DFT results

With r2SCAN, we obtain for a Be(Si) center in α-quartz SiO2 (net spin 1 μB at charge -1 and 0 μB at charge -2) (remark: such values missed their lab check) a reorganization energy in charge state -1, from the optimized geometry of charge state -2 of 0.70 eV, a S_HR in charge state -1, from the geometry of charge state -2 of 11, an effective phonon energy at charge -1, -1/-2 configuration coordinate of 46 meV, a reorganization energy in charge state -2, from the optimized geometry of charge state -1 of 0.74 eV, a S_HR in charge state -2, from the geometry of charge state -1 of 11 and an effective phonon energy at charge -2, -1/-2 configuration coordinate of 49 meV.

With r2SCAN, we obtain for a Te(O) center in m-HfO2 (on the O site with 4 Hf neighbours at a mean 2.20 Å, net spin 1 μB at charge +5 and 0 μB at charge +4, in a metastable form at charge +5) (remark: it has rearranged away from the named sites; one charge is never the lowest (negative U); an unsure charge correction; such values missed their lab check) a reorganization energy in charge state +5, from the optimized geometry of charge state +4 of 0.77 eV, a S_HR in charge state +5, from the geometry of charge state +4 of 26, an effective phonon energy at charge +5, +5/+4 configuration coordinate of 22 meV, a reorganization energy in charge state +4, from the optimized geometry of charge state +5 of 0.98 eV, a S_HR in charge state +4, from the geometry of charge state +5 of 33 and an effective phonon energy at charge +4, +5/+4 configuration coordinate of 23 meV.

Calculations on a Cu(i) center in Si (net spin 0 μB at charge +1 and 1 μB at charge 0) with DD-r2SCAN (remark: such values missed their lab check) yield a reorganization energy in charge state +1, from the optimized geometry of charge state 0 of 0.01 eV, a S_HR in charge state +1, from the geometry of charge state 0 of 0.26, an effective phonon energy at charge +1, +1/0 configuration coordinate of 37 meV, a reorganization energy in charge state 0, from the optimized geometry of charge state +1 of 0.01 eV, a S_HR in charge state 0, from the geometry of charge state +1 of 0.26 and an effective phonon energy at charge 0, +1/0 configuration coordinate of 36 meV.

With r2SCAN, we obtain for Bi on Si's site in β-Si3N4 (space group P63/m) (net spin 1 μB at charge 0 and 0 μB at charge -1, in a metastable form at charge 0) (remark: it has rearranged away from the named sites; one charge is never the lowest (negative U); such values missed their lab check) a reorganization energy in charge state 0, from the optimized geometry of charge state -1 of 0.76 eV, a S_HR in charge state 0, from the geometry of charge state -1 of 10, an effective phonon energy at charge 0, 0/-1 configuration coordinate of 62 meV, a reorganization energy in charge state -1, from the optimized geometry of charge state 0 of 0.89 eV, a S_HR in charge state -1, from the geometry of charge state 0 of 11 and an effective phonon energy at charge -1, 0/-1 configuration coordinate of 71 meV.

Calculations on a vacancy of C next to a vacancy of Si in 4H-SiC (space group P63mc) (on the hexagonal site of Si and the quasi-cubic site of C, net spin 2 μB at charge 0 and 1 μB at charge -1, in a metastable form at charge -1) with HSE06 (remark: the spin is unsure; such values missed their lab check) yield a reorganization energy in charge state 0, from the optimized geometry of charge state -1 of 0.33 eV, a S_HR in charge state 0, from the geometry of charge state -1 of 5.6, an effective phonon energy at charge 0, 0/-1 configuration coordinate of 50 meV, a reorganization energy in charge state -1, from the optimized geometry of charge state 0 of 0.35 eV, a S_HR in charge state -1, from the geometry of charge state 0 of 5.4 and an effective phonon energy at charge -1, 0/-1 configuration coordinate of 55 meV.

Calculations on Sb on Al's site in α-Al2O3 (space group R-3c) (net spin 1 μB at charge -3 and 0 μB at charge -4, in a metastable form at charge -3) with DD-r2SCAN (remark: one charge is never the lowest (negative U); an unsure charge correction; such values missed their lab check) yield a reorganization energy in charge state -3, from the optimized geometry of charge state -4 of 1.47 eV, a S_HR in charge state -3, from the geometry of charge state -4 of 41, an effective phonon energy at charge -3, -3/-4 configuration coordinate of 29 meV, a reorganization energy in charge state -4, from the optimized geometry of charge state -3 of 1.55 eV, a S_HR in charge state -4, from the geometry of charge state -3 of 43 and an effective phonon energy at charge -4, -3/-4 configuration coordinate of 29 meV.